* Ta4TiCrFe2 (space group P4/mmm), on the lattice of Ta4TiNbFe2: PBEsol+DMFT largest local d moment surviving at long times in the paramagnet 0.459 Bohr magnetons, maximum short-time (τ = 0) d-shell moment 1.819 Bohr magnetons, quasi-particle mass in units of the bare band mass 1.458
* Al2 Co1 Fe1 (space group P4/mmm), P4/mmm configuration, 67% heteroatomic pairs: BEEF-vdW (remark: doubtful: it includes the strain energy of another functional's geometry) energy relative to the P4/mmm ordering with 33% unlike pairs -4.861 meV atom⁻¹
* Cr1 H6 Li1 Tl2 (space group P-3m1): mTASK net spin moment 0.30 μB per atom
* C1 Cr2 Pt1 W1 (space group P4/mmm): DFT-PBEsol density of states within about 0.4 eV of the Fermi energy 0.921 states/eV per atom, G_VRH 162.1 GPa, Young's modulus (Voigt–Reuss–Hill average) 406.8 GPa, maximum phonon frequency at Γ (simulation cell) 845.0 cm^-1, largest atomic spin magnetic moment 0.676 Bohr magnetons, Poisson's ratio (Voigt–Reuss–Hill average) 0.254
* filled β-cristobalite-type CsTaN2: mBJ energy at which optical absorption first reaches 10 per micrometre 3.048 eV, optical reflectivity at a wavelength of 589 nm 17.99 %, n(589 nm) 2.473, Im(ñ) at 589 nm 0.000, n(193 nm) 1.857, Im(ñ) at 193 nm 0.614
* Cr1 O3 Si1 (space group Pmma), 120° spin spiral: DFT (LDA) (remark: doubtful: it relaxed to a cell whose proportions differ from the given one's by over 8%) net spin moment 0.00 μB per atom
* O4 Ti1 Zr1 (space group P21), +1.12% shear deformation between [010] and [001]: DFT-PBEsol strain energy 0.343 meV atom⁻¹, shear stress τ 0.965 GPa
* cubic LaCuO3: HSE12s calculated energy gap 0.00 eV